Calculated properties

| compound | space group | case | theory | remark | result |
|---|---|---|---|---|---|
| α-cristobalite SiO2(101) with 4.9 single silanols per nm² | - | C atom (in C2H6Ga; bonded to 3 H and Ga; one of 2 alike) of the adsorbed product of the step O-H* + GaMe3 → O-GaMe2* + CH4, coverage 0.61 per nm² | HSE06 ΔSCF on r2SCAN+rVV10 geometries | not checked against measurements; the product may have lower forms | core-level C 1s binding-energy shift (relative to C bonded to 3 H and Ga in gaseous GaMe3) -0.32 eV |
| AlN(0001) with NH2 on three of every four top Al atoms and NH3 on the fourth, with adsorbed C2H4 | - | coverage 1.00 per nm², intact | ωB97M-V//r2SCAN+rVV10 | not checked against measurements; the slab has an unscreened polarization field | adsorption energy (negative if bound) -0.23 eV |
| the gas-phase dissociative ionization e⁻ + GeBr3I → GeBr2I + Br⁺ + 2 e⁻ | - | - | CCSD(T)//ωB97X-D3(BJ) | not checked against measurements | thermochemical threshold energy at 0 K 14.69 eV |
| clean Mo(110) surface | - | reaction [O]* + Mo(CO)6 → [O]Mo(CO)5* + CO at a full inhibitor layer of pivalic acid (bound by tBuCOOH → C5H9O* + O* + ½ H2; 2.6 per nm²), 1.54 nm² cell, gas at 10 Pa | transition-state theory on r2SCAN+rVV10 | not checked against measurements; no saddle was found; the products lie above the transition state; with estimated vibrations | log10 of the forward rate per site in s⁻¹, ignoring the reverse reaction (250 °C) -7.2 |
| gaseous N2H4 | - | name: hydrazine | binary-encounter-Bethe (BEB) theory on Hartree-Fock orbitals with an ωB97M-V threshold | not checked against measurements | electron energy at the peak of the ionization cross section 81 eV |
| a-In-Ga-O (cation ratio In:Ga = 1:5) | - | Ga atom (bonded to 4 O; to 5 O without the defect; 2.30 Å from the defect) at an O vacancy holding one H (charge +1; as H on metal; the missing O was bonded to 3 Ga; nearest metals Ga at 1.9 Å, Ga at 2.1 Å, Ga at 2.3 Å, In at 3.0 Å and Ga at 3.4 Å) | LAK on r2SCAN geometries | such values missed their lab check; a learned potential made the glass | quadrupole coupling C_Q of ⁷¹Ga 22.8 MHz |
| H3O⁺-promoted hydrolysis of the Si–N bond of the Si3N4 model cluster Si(NH2)2F-NHSiH3 in water | - | 3 further explicit waters, etchant at 1 mol/L, associative path | LC-ωPBE-D3(BJ)/SMD//B3LYP-D4 | this method missed its lab check; in ωB97M-V/SMD it lies below a neighboring minimum, so is no barrier from that side | Gibbs energy of the third transition state relative to the separated reactants (2 H transfers, 25 °C) -21.7 kJ/mol |
| CH3N(C)CH2C(CH)O(a) → CH3N(C)CH2CO(a) + CH(a) on the nickel (111) surface | - | - | harmonic transition-state theory on r2SCAN+rVV10//rev-vdW-DF2 | the same calculation in rev-vdW-DF2 missed its lab check on barriers | log10 of the forward rate constant in s⁻¹ (200 °C) 5.3; log10 of the forward rate constant in s⁻¹ (300 °C) 6.8; log10 of the forward rate constant in s⁻¹ (400 °C) 7.8; log10 of the backward rate constant in s⁻¹ (300 °C, per site at unit coverages) 7.6 |
| Al(CH3CH(CH2)CH3)Br2 adsorbed on Al/Sc-terminated Al3Sc(111) | - | - | r2SCAN+rVV10//rev-vdW-DF2 | the same calculation in rev-vdW-DF2 missed its lab check on binding energies | harmonic free energy of adsorption at 10 Pa (200 °C) -0.78 eV; harmonic free energy of adsorption at 10 Pa (300 °C) -0.50 eV; harmonic free energy of adsorption at 10 Pa (400 °C) -0.22 eV |
| gas-phase electron-impact dissociative ionization e + VO(OH) → V(OH)⁺ + O + 2e | - | - | B2GP-PLYP-D3(BJ)//ωB97X-D3(BJ) | not checked against measurements | thermochemical threshold energy at 0 K 13.38 eV |
| Si(110) with a single fluorine atom chemisorbed on each first-layer silicon atom | - | etch step (*Si)(*SiF)2SiF + H2O(g) → (*Si)(*SiF)SiF(OH) + *SiHF (H2O breaking the Si-Si chain bond), 1.25 nm² cell | r2SCAN+rVV10 | its k-points omit Γ, so the gap may be too wide | highest occupied level of the slab (before the step, relative to vacuum) -7.01 eV; lowest unoccupied level of the slab (before the step, relative to vacuum) -5.02 eV |
| pristine β-Si3N4(0001) | - | etch step CH3Cl(g) → CH3 (on 1 N) + Cl (on 1 Si) (CH3Cl breaking its C-Cl bond), 1.50 nm² cell | ωB97M-V//r2SCAN+rVV10 | not checked against measurements; the surface is metastable, as it has a lower form | adsorption energy before reaction (negative if bound) -1.16 eV; reaction energy (from the separated reactants to the product) -2.71 eV |
| amorphous Ga-Zn oxide (Ga:Zn = 1:1) | - | H atom (neighbours Zn at 1.58 Å (which has 3 O), Zn at 1.71 Å (4 O); nearest O at 2.51 and 2.73 Å) at an O vacancy holding one H (charge 0; as H on metal; the missing O was bonded to 1 Ga and 2 Zn; nearest metals Zn at 1.5 Å, Zn at 2.1 Å, Ga at 2.7 Å, Ga at 3.0 Å and Ga at 3.4 Å) | r2SCAN meta-GGA | a learned potential made the glass; this form is never the stable one in HSE06 | net s spin on the atom (in its PAW sphere) 0.003 electrons |
| aqueous cleavage of the Hf-O bond of Hf(OH)3-OY(OH)2(H2O) (a cluster model of doped or mixed HfO2) by HF2⁻ | - | 3 further explicit waters, etchant at 1 mol/L, a path on which the metal first binds the new group | LC-ωPBE-D3(BJ)/SMD//B3LYP-D4 | this method missed its lab check; no saddle was found, so a constrained structure stands in for it; includes the metal's uptake of water; the metal may hold too few waters; forms with a further bridge, which can be much lower, were left out | Gibbs energy of the third transition state relative to the separated reactants (Hf-O breaks, 25 °C) -93.6 kJ/mol |
| gas-phase reaction InH2(OMe) → InH3 + HCHO | - | - | transition-state theory on ωB97M-V//PBE0-D3(BJ) | not checked against measurements | log10 of the high-pressure rate constant in s⁻¹ (200 °C) -0.8; log10 of the high-pressure rate constant in s⁻¹ (300 °C) 1.7; log10 of the high-pressure rate constant in s⁻¹ (400 °C) 3.4 |
| gallium oxide | C2/m, #12 | β-gallia-type structure, axes b < c < a, β = 104°, in shear on (100) along [011], other stresses relaxed | DFT (PBEsol) | - | true shear stress (at 1.4% shear strain) 1.09 GPa; true shear stress (at 3.5% shear strain) 2.76 GPa; true shear stress (at 7% shear strain) 5.57 GPa; true shear stress (at 10.5% shear strain) 8.35 GPa; true shear stress (at 14% shear strain) 11.1 GPa; true shear stress (at 17.5% shear strain) 13.7 GPa |